Simulation summary

Crystal; Space group; System; Theory; Volume [Å3/atom]
CuHfSi2; P4/nmm; ε_biax = +1.2% in the (001) plane; PET-OMat-S (machine-learned potential); 15.5